First-principles data

At the r2SCAN+rVV10 level, the reaction P=O + H2 → P(H)-OH of one molecule with one P=O bond in borophosphosilicate glass with three B and two P to 14 Si (modelled as Si28B6P4O75) (at one 1.45 Å bond picked for a low product, with the attacked P bonded to 4 O, and the double bond's O to 1 P, in the product) (remark: the glass is a bond-switching model) shows a q_Bader(attacked P) of 3.55 e, a QTAIM charge of the double-bond oxygen atom of -1.37 e, a Bader effective charge of the attacking H atom from the molecule of -0.53 e and a net Bader charge on the transferring H of 0.65 e.